{"compound": "α-cristobalite SiO2(101) with a single-silanol density of 4.9 nm⁻²", "system": "band of the O-H stretch of weakly hydrogen-bonded OH bonded to Si (the lower in wavenumber of 2 such; 2 modes per cell) at the reacting site after the step Zn-O-H* + HfCl4 → Zn-O-HfCl3* + HCl (earlier: ZnMe2 binds at O-H and loses Me as CH4, then H2O replaces the grafted group's Me with OH, releasing CH4), simulation cell of 1.6 nm²", "method": "DFT-PBEsol", "remark": "not checked against measurements; the product may have lower forms; rough, from few k-points", "IR intensity per cell summed over both in-plane directions [km/mol]": 1100}
{"compound": "otherwise hydrogen-terminated Si(110) surface", "system": "band of the antisymmetric deformation of CH3 bonded to Ge (2 modes per cell) at the reacting site before the step CH3* + H* → CH4(g) (at two bonded surface atoms (Ge-CH3 and Ge-H)), simulation cell of 1.3 nm²", "method": "DFT-PBEsol", "remark": "not checked against measurements", "absolute IR intensity A per cell (E-field perpendicular to the surface) [km/mol]": 3.7}
{"compound": "β-Si3N4(0001) with 6.0 NH2 and 6.0 NH per nm²", "system": "band of the N-H stretch of hydrogen-bonded NH2 bonded to Hf and Si (the lower in wavenumber of 2 such; one mode per cell) at the reacting site after the step N-HfCl(NH2)2* + NH3 → N-Hf(NH2)3* + HCl (earlier: HfCl4 binds at N-H and loses Cl as HCl, then NH3 replaces the grafted group's Cl with NH2, releasing HCl (twice)), 1.5 nm² cell", "method": "DFT-PBEsol", "remark": "not checked against measurements; the product may have lower forms; rough, from few k-points", "IR intensity per cell summed over both in-plane directions [km/mol]": 590}